First-principles data

crystal & system & method & remark & result \\
\hline
aqueous-phase scission of the silicon–oxygen bond in Si(OH)$_3$-OSiF$_3$ (a molecular model for SiO$_2$) by H$_3$PO$_4$ & 3 additional explicit water molecules, 1 M etchant, associative pathway, not the lowest path found & PBE0-D3(BJ)/SMD//B3LYP-D4 & this method missed its lab check & Gibbs energy barrier at 25 °C (largest rise from the reactants or any minimum reached first) 69.8 kJ/mol \\
the aqueous oxidation of the Ga-P bond of Ga(OH)2(H2O)-PH2 (a cluster model of GaP) by Br2 & 3 further explicit waters, etchant at 1 mol/L, multistep oxidation & PBE0-D3(BJ)/SMD//B3LYP-D4 & this method missed its lab check; rough, as its top isn't a saddle; the metal has fewer neighbors than in many solids, so may react far more easily than its film; the metal may hold too few waters; ωB97M-V's barriers on metals are below measured ones & Gibbs energy barrier at 25 °C (largest rise from the reactants or any minimum reached first) 12.3 kJ/mol; log10 of the Eyring rate per bond in s⁻¹ (25 °C, 1 mol/L of etchant) 10.6 \\
aqueous-phase Ga–O bond scission by HF$_2$⁻ in the gallium silicate model cluster [Ga(OH)$_3$-OSi(OH)$_3$]⁻ & alternative path (not the lowest found) with the incoming ligand adding to the metal first, 3 extra explicit waters, 1 M etchant & PBE0-D3(BJ)/SMD//B3LYP-D4 & this method missed its lab check; continuum solvation is poor at so high a charge; the metal has fewer neighbors than in many solids, so may react far more easily than its film; the metal may hold too few waters; ωB97M-V's barriers on metals are below measured ones; forms with a further bridge, which can be much lower, were left out & Gibbs energy barrier at 25 °C (largest rise from the reactants or any minimum reached first) 40.4 kJ/mol \\
aqueous-phase scission of the silicon–nitrogen bond in Si(NH$_2$)$_3$-NHBH$_2$ (a molecular model for SiBN) by HF & 1 M etchant, 3 more waters treated explicitly, associative channel & ωB97M-V/C-PCM//B3LYP-D4 & this method missed its lab check; probably overstates the barrier, as another protonated group would leave first; ωB97M-V's Si-N barriers are far below those from measured etch rates & Gibbs energy barrier at 25 °C (largest rise from the reactants or any minimum reached first, even off the path) 94.0 kJ/mol; log10 of the Eyring rate per bond in s⁻¹ (25 °C, 1 mol/L of etchant) -3.7 \\
aq. HO$_2$⁻ oxidation of In(OH)$_2$(H$_2$O)-AsH$_2$ (In-As bond, cluster model for InAs) & 3 extra explicit H2O, [etchant] = 1 M, multistep oxidation, not the lowest path found & LC-ωPBE-D3(BJ)/SMD//B3LYP-D4 & this method missed its lab check; the metal has fewer neighbors than in many solids, so may react far more easily than its film; the metal may hold too few waters; ωB97M-V's barriers on metals are below measured ones & Gibbs energy barrier at 25 °C (largest rise from the reactants or any minimum reached first) 133.8 kJ/mol \\
Ge-Ge bond oxidation by aqueous H$_2$O$_2$ in wet etching of germanium (modeled as a Ge(GeH$_3$)$_3$-GeH$_3$ cluster) & concerted oxidation with 3 additional explicit waters, etchant concentration 1 mol L⁻¹ & ωB97M-V/C-PCM//B3LYP-D4 & this method missed its lab check; B3LYP-D4 and ωB97M-V disagree, so the saddle may be misplaced; probably too high, as this functional overestimates saddles with a long O-O bond; ωB97M-V's barriers for Ge and SiGe are far above those from measured etch rates & Gibbs energy barrier at 25 °C (largest rise from the reactants or any minimum reached first) 183.1 kJ/mol; log10 of the Eyring rate per bond in s⁻¹ (25 °C, 1 mol/L of etchant) -19.3 \\
aqueous-phase scission of the zirconium–oxygen bond in ZrF$_3$-OZr(OH)$_3$ (a molecular model for ZrO$_2$) by H$_3$PO$_4$ & 3 further explicit waters, etchant at 1 mol/L, a second alternative to the lowest path found, a path on which the metal first binds the new group & r2SCAN-D4/SMD//B3LYP-D4 & this method missed its lab check; the metal has fewer neighbors than in many solids, so may react far more easily than its film; the metal may hold too few waters; ωB97M-V's barriers on metals are below measured ones; forms with a further bridge, which can be much lower, were left out & Gibbs energy barrier at 25 °C (largest rise from the reactants or any minimum reached first) 60.0 kJ/mol \\
aqueous cleavage of the Si-H bond of Si(OSiH3)3-H (a cluster model of silicon's native oxide) by water (helped by H3PO4) & 3 additional explicit water molecules, 1 M etchant, associative pathway, not the lowest path found & ωB97M-V/SMD//B3LYP-D4 & this method missed its lab check & Gibbs energy barrier at 25 °C (largest rise from the reactants or any minimum reached first) 118.3 kJ/mol \\
oxidation by aqueous HO$_2$⁻ of the Si–H bond in silicon modeled as a Si(SiH$_3$)$_2$(OH)–H cluster & stepwise oxidation mechanism, 3 additional explicit waters, etchant concentration 1 mol/L & ωB97M-V/SMD//B3LYP-D4 & this method missed its lab check & Gibbs energy barrier at 25 °C (largest rise from the reactants or any minimum reached first) 62.1 kJ/mol; log10 of the Eyring rate per bond in s⁻¹ (25 °C, 1 mol/L of etchant) 1.9; log10 of the second-order Eyring rate constant per bond in L mol⁻¹ s⁻¹ (25 °C, dilute limit) 4.2 \\
aqueous-phase scission of the germanium–oxygen bond in Ge(OH)F$_2$-OGe(OH)$_3$ (a molecular model for GeO$_2$) by H$_3$PO$_4$ & 1 M etchant, 3 more waters treated explicitly, associative channel & ωB97M-V/SMD//B3LYP-D4 & this method missed its lab check & Gibbs energy barrier at 25 °C (largest rise from the reactants or any minimum reached first, even off the path) 37.4 kJ/mol; log10 of the Eyring rate per bond in s⁻¹ (25 °C, 1 mol/L of etchant) 6.2 \\
aqueous-phase silicon–oxygen bond scission by F⁻ in silicon oxynitride modeled as the Si(NH$_2$)$_3$-OSiH$_3$ cluster & 1 M etchant, 3 more waters treated explicitly, associative channel & r2SCAN-D4/SMD//B3LYP-D4 & this method missed its lab check & Gibbs energy barrier at 25 °C (largest rise from the reactants or any minimum reached first) 60.5 kJ/mol; log10 of the Eyring rate per bond in s⁻¹ (25 °C, 1 mol/L of etchant) 2.2 \\
reaction of the HF$_2$⁻ ion with Si(GeH$_3$)(SiH$_3$)$_2$-H (a cluster model of SiGe) in water that breaks the Si-H bond & 3 additional explicit water molecules, 1 M etchant, associative pathway, not the lowest path found & r2SCAN-D4/SMD//B3LYP-D4 & this method missed its lab check & Gibbs energy barrier at 25 °C (largest rise from the reactants or any minimum reached first) 89.2 kJ/mol \\
hydrolytic silicon–silicon bond rupture facilitated by ethane-1,2-diamine in a Si(OH)$_3$-SiH$_3$ cluster representing silicon in aqueous medium & 1 M etchant, 3 more waters treated explicitly, associative channel & PBE0-D3(BJ)/SMD//B3LYP-D4 & this method missed its lab check & Gibbs energy barrier at 25 °C (largest rise from the reactants or any minimum reached first) 57.6 kJ/mol; log10 of the Eyring rate per bond in s⁻¹ (25 °C, 1 mol/L of etchant) 2.7 \\
wet-etch step in which aqueous H$_3$PO$_4$ breaks the Ge-O bond of Ge(GeH$_3$)$_3$-OH (a cluster representing germanium) & plus 3 explicit H2O, etchant conc. 1 M, proceeding directly with no adduct on a path other than the lowest found & r2SCAN-D4/SMD//B3LYP-D4 & this method missed its lab check; rough, as a constrained structure stands in for a saddle & Gibbs energy barrier at 25 °C (largest rise from the reactants or any minimum reached first) 65.7 kJ/mol \\
Ga-P bond breaking by acid hydrolysis (H$_3$O⁺, aqueous) in the Ga(OH)$_2$(H$_2$O)-PH$_2$ cluster model of GaP & no further explicit waters, etchant at 1 mol/L, hydrolysis & ωB97M-V/C-PCM//B3LYP-D4 & this method missed its lab check; the metal has fewer neighbors than in many solids, so may react far more easily than its film; the metal may hold too few waters; with so few waters the separated reactants lie too high, so the etchant seems too reactive; ωB97M-V's barriers on metals are below measured ones & Gibbs energy barrier at 25 °C (largest rise from the reactants or any minimum reached first) 79.6 kJ/mol; log10 of the Eyring rate per bond in s⁻¹ (25 °C, 1 mol/L of etchant) -1.2 \\
HF-induced Ge-Ge cleavage of the SiGe model cluster Ge(GeH$_3$)(SiH$_3$)(OH)-GeH$_3$ in water & extra explicit H2O: 3, etchant: 1 mol/L, pathway: direct, no adduct & PBE0-D3(BJ)/SMD//B3LYP-D4 & this method missed its lab check; ωB97M-V's barriers for Ge and SiGe are far above those from measured etch rates & Gibbs energy barrier at 25 °C (largest rise from the reactants or any minimum reached first) 135.2 kJ/mol; log10 of the Eyring rate per bond in s⁻¹ (25 °C, 1 mol/L of etchant) -10.9 \\